Simulation summary

Crystal, Symmetry, System, observed, Functional, Remark, Result
AlGaAs2, P4/mmm, "(110) surface, 8.0 Å film", -, GGA-PBE, doubtful, electronic density of states near the Fermi level (within about 0.2 eV) 0.667 states/eV per atom
CuRu₃, Pm3̄m, "(111) surface, d_slab = 8.6 Å", -, GGA-PBEsol, -, electronic density of states near the Fermi level (within about 0.2 eV) 1.625 states/eV per atom; spin polarization near E_F 7.94 %; largest local spin magnetic moment μ_spin 0.375 μ_B
HfZrO₄, P2₁/c, "(010) surface, d_slab = 4.8 Å", -, DFT-LDA, -, ionization potential (IP) 7.75 eV
Sn₃SeS₅, -, 2D slab, -, HSE06@PBE, -, calculated band gap 2.18 eV
MgHgSeTe, P3m1, -, -, GGA-PBEsol, -, lattice parameter a 4.448 Å; lattice parameter c 7.215 Å; theoretical density 5.796 g/cm3; ⟨d_NN⟩ 2.650 Å; shortest nearest-neighbor distance 2.572 Å
1T-TiSe₂, P3̄m1, "2D slab, 3-layer", -, r²SCAN+D3(BJ), -, ⟨d_NN⟩ 2.547 Å; z_max − z_min of the atomic positions 15.17 Å; average layer spacing d_avg 6.060 Å
GeSi5, Cmc21, "neutral Si vacancy (site 2 of 5), 36-atom cell", -, GGA-PBEsol, "doubtful: the moment doesn't fit the electron count, so bands are partly filled on this k-mesh", net spin magnetic moment per cell 0.704 μ_B; largest local spin magnetic moment μ_spin 0.150 μ_B
CoAl, C2/m, -, CoAl (Pm-3m): formation enthalpy = -108 kJ/mol, PET-OMat-S (machine-learned potential), -, E_f -0.43 eV atom⁻¹